formula; system; theory; remark; adsorption energy before reaction (negative if bound) [eV]; reaction energy (from the separated reactants to the separated products) [eV]
α-cristobalite SiO₂(101) surface with a single-silanol density of 4.9 nm⁻²; "reaction O-AlCl2* + NH3 → O-AlCl(NH2)* + HCl (co-reactant's ligand exchange; following O-H* + AlCl3 → O-AlCl2* + HCl; the grafted Al is bonded to one O and one OH of the surface), 1.63 nm² cell"; ωB97M-V//r2SCAN+rVV10; not checked against measurements; -0.93; 0.75
Si(111) with one H on each top Si atom; etch step (*Si)3Si• + HF(g) → (*Si)3SiF + H(g) (the dangling bond taking F from HF), 1.15 nm² cell; r2SCAN+rVV10; not checked against measurements; -0.18; 0.14